Calculated properties

| Compound | Space group | Method | Result |
|---|---|---|---|
| BaZr2F11 | Ibam, #72 | r²SCAN | nearest neighbours (Zr–F) 2.00 Å; nearest neighbours (Ba–F) 2.66 Å |
| Rb3LiTc2O8 | P-3m1 | r²SCAN | theoretical least direct gap 0.33 eV |
| K2CoCl2F4 | C2/m, #12 | r²SCAN+U | nearest neighbours (Co–F) 1.79 Å; nearest neighbours (Co–Cl) 2.25 Å; nearest neighbours (K–F) 2.78 Å |
| Rb4Hf3S14 | C2/c | r²SCAN+rVV10 | mean Bader charge (Rb) 0.84 e; mean Bader charge (Hf) 2.14 e; mean Bader charge (S) -0.70 e |
| Sc5Zr2 | C2/c, #15 | r²SCAN | largest spin moment within a sphere 0.26 μB |
| Zr4Fe4Ge7 | I4/mmm, #139 | r²SCAN | mean Bader charge (Zr) 1.38 e; mean Bader charge (Fe) 0.06 e; mean Bader charge (Ge) -0.82 e |
| CaIrSn | P4/nmm, #129 | r²SCAN+rVV10 | reflectance (450 nm) 38 %; reflectance (550 nm) 45 %; reflectance (633 nm) 50 %; reflectance (650 nm) 51 % |
| CrFe3Ir12 | P4/mmm, #123 | r²SCAN | nearest neighbours (Fe–Ir) 2.65 Å; nearest neighbours (Cr–Ir) 2.68 Å; nearest neighbours (Ir–Ir) 2.68 Å |
| SrCa3Mg4Si8O24 | P2, #3 | r²SCAN | electrons per atom (filled shells, Si 3p) 0.9; band centre from the valence band top (filled shells, Si 3p) -4.26 eV; electrons per atom (filled shells, O 2p) 5.3; band centre from the valence band top (filled shells, O 2p) -2.46 eV |
| Y2NiGa3 | Pmm2, #25 | r²SCAN | interband ε2 (3 eV) 10; interband ε2 (5 eV) 11 |
| C12H28Br12Cu6N4Pb | R-3, #148 | r²SCAN+rVV10 | bulk over shear modulus 2.85; longitudinal sound speed 3.05 km/s; transverse sound speed 1.49 km/s; mean sound speed 1.68 km/s; Debye temperature 213 K; minimum lattice thermal conductivity 0.61 W/(m K) |
| LaPt5Al2 | Immm, #71 | r²SCAN | theoretical band gap with spin-orbit coupling 0.00 eV |